Computed values

Q: What does SCAN give for Al4HgZn3Sr2 (Amm2, #38) (remark: doubtful: it includes the strain energy of another functional's geometry)?
A: The energy of mixing from SrZn2Al2 and SrHg2Al2 in the I4/mmm structure is -6.922 meV/atom.